Computed values

r2SCAN+rVV10 predicts that InGa3Sb3As in P3m1 has a shear modulus of 33 GPa and a Young's modulus of 83 GPa.
r2SCAN+U gives Ca4Fe14O25 in R32, rhombohedral a largest atomic moment of 3.97 μB, a magnetisation of 0.47 T and a lead of parallel spins over the best other order of -169 meV per magnetic atom.
r2SCAN, against HSE06's band edges predicts that a H_i center in GaLi13Nb14O28 in P-3, trigonal has a formation energy of interstitial H⁺ at the valence-band top of 1.39 eV.
r2SCAN gives the (0001) surface of TmAl2Ge2 in P63/mmc a surface energy of 0.72 J/m2.